| Formula | System | Functional | Remark | ΔE<sub>TS</sub> relative to the clean surface (gas-phase reference for both) [eV] |
|---|---|---|---|---|
| reaction Rh(acac)(cod)* + O* → Rh(CH3C(O)CHC(CH2)O)(cod)* + OH* on Rh(111) precovered with 5.1 O per nm² | 1.57 nm² cell, acac: acetylacetonate, cod: 1,5-cyclooctadiene | rev-vdW-DF2 | this method missed its lab check on clean surfaces' barriers; the clean surface's cell may differ in width | 1.05 |